Computed values

Task: estimate the HSE06 result for perovskite KNiF₃ (Pm3̄m).
Answer: calculated direct gap E_g^dir 6.20 eV
Experiment gives it a band gap of 6.2 eV (cubic perovskite, approximate value).